DFT results

MgZn3O4 (space group Cm), Mn substituting for Zn (site 1 of 3), under -2.4% of biaxial strain in the (11-20) plane, 1 in 12 by PBE+U -> net spin moment of the cell 5.001 μB, largest spin moment on one atom 4.548 μB
Mg2Y3Lu (space group C2) by GGA-PBEsol -> density of states within about 0.4 eV of the Fermi level 1.272 states/eV per atom, energy of mixing from MgY2 and MgLu2 in the R32 structure -2.753 meV/atom
ScTe10V (space group #38) by PBE+D3(BJ) -> net magnetic moment 0.07 μB per atom
thortveitite-type cadmium pyrovanadate by DFT-LDA -> calculated band gap 2.31 eV
Mg2CdZnO4 (space group R3m) by LAK -> mean electron effective mass 0.30 electron masses
Cd2SeTe (space group #115), As_{Se}, sublattice concentration 1/8 by HSE (remark: doubtful) -> net spin moment of the cell 1 μB
BaRh2 (space group Fd-3m), neutral Ba vacancy, 24-atom cell by r²SCAN -> mean outward shift of the defect site's first shell of neighbours -0.148 Å, largest shift of a host atom 0.152 Å
AlLaSi (space group #109), neutral Al_{La}, pure-element reservoirs, 30-atom supercell by r²SCAN -> formation energy 4.33 eV
SrHfSe6, neutral Hf-on-Sr antisite in a sheet, 32-atom cell by r²SCAN -> density of states within about 0.4 eV of the Fermi level 0.209 states/eV per atom
CNNb2 (space group #44) by GGA-PBE -> lattice constant a 3.007 Å, lattice constant b 5.735 Å, lattice constant c 5.209 Å, density 7.831 g/cm³, mean distance to the nearest neighbour 2.233 Å, shortest distance between two atoms 2.230 Å
β-copper(I) chloride(11-20) surface, slab thickness = 3.8 Å by DFT-LDA -> electron affinity 3.65 eV
O4SiSn (space group #65), neutral Sn_{Si}, 24-atom supercell at +1% (001) epitaxial strain ({001} in tetragonal indexing), pure-element chemical potentials by MACE-MPA-0 (machine-learned potential) -> formation energy 3.17 eV
AsIn2Pt8 (space group #123), Pb_{In}, sublattice concentration 1/8 by r²SCAN -> substitution energy 1.29 eV
CoCuMoNi (space group #119) by GGA-PBE -> volume 12.1 Å³ per atom
L21 AlNbRu2 by r2SCAN+rVV10 -> density of states within about 0.2 eV of the Fermi level 0.046 states/eV per atom
O4TaW (space group #113) by WC (remark: doubtful: it includes the strain energy of another functional's geometry) -> formation energy -2.30 eV per atom
Sr2NCl (space group R-3m), under +1% of biaxial strain in the (0001) plane by HSE06@PBE -> calculated widest gap near the Fermi level 3.013 eV, calculated gap between filled and empty levels 3.013 eV
AsIn2P(110) surface (space group #122), slab thickness = 8.4 Å by GGA-PBEsol -> ionization potential 5.07 eV
SSeW (space group #164), P_{S}, sublattice concentration 1/8 by MS2 (remark: doubtful: it includes the strain energy of another functional's geometry) -> substitution energy 1.80 eV
Cd2Ge3O12SnZn2 (space group #146) by SCAN (remark: doubtful: it includes the strain energy of another functional's geometry) -> energy of mixing from CdZnSn2O6 and CdZnGe2O6 in the R3 structure 11.57 meV/atom
Ge5SiSn2 (space group #156) by r²SCAN -> volume 25.3 Å³ per atom
HfTaNbC3 (space group Imm2), (010) surface, 6.7 Å film by PET-OMat-S (machine-learned potential) -> surface energy 1.40 J/m²
1T-HfSe2 (space group P-3m1), sheet, 1 layer by PBE0@PBE -> calculated band gap 1.97 eV [expt.: bulk HfSe2 (CdI2 type, P-3m1): band gap = 1.13 eV (indirect, optical absorption)]
Ge3Si (space group #156), P_{Ge} (site 5 of 9), sublattice concentration 1/27 by GGA-PBEsol -> substitution energy 0.32 eV
AlGa2InO6 (space group #146), neutral Al_{In}, pure-element reservoirs, 40-atom supercell by r2SCAN+D4 (remark: doubtful: it includes the strain energy of another functional's geometry) -> formation energy -3.01 eV
AlAsIn2Sb2(010) surface (space group #44), slab thickness = 13.3 Å by r²SCAN -> electron affinity 3.93 eV
GaAlAsSb (space group R3m), (11-20) surface, 10.5 Å film by GGA-PBEsol -> surface energy 0.59 J/m²
TiWO5 (space group Pmn21), (100) surface, 3.8 Å film by vdW-DF-C09 -> ionization potential 6.77 eV
alpha-MoSi2 (space group I4/mmm), (001) surface, 15.7 Å film by GGA-PBE -> work function 4.46 eV [expt.: MoSi2 (I4/mmm): work function = 4.5 eV (approximate mid-value of reported values)]
GeSe6Sn2 (space group #162) by GGA-PBE (remark: doubtful: it includes the strain energy of another functional's geometry) -> formation energy -0.25 eV per atom
δ-tungsten mononitride(11-20) surface (space group #187), slab thickness = 5.7 Å by GGA-PBE -> work function 4.47 eV [expt.: WN (phase not stated): work function = 5 eV]
Hf3CN2 (space group Immm), (010) surface, 6.9 Å film by GGA-PBE -> mean distance to the nearest neighbour 2.221 Å, distance between the film's outermost nuclei 4.687 Å, shortest distance between two atoms 2.166 Å